DFT results

ThNAt (P4/nmm) by PET-MAD-S 1.6+D3(BJ) (machine-learned potential) => elastic constant C44 12.65 GPa, Poisson's ratio (Hill average) 0.202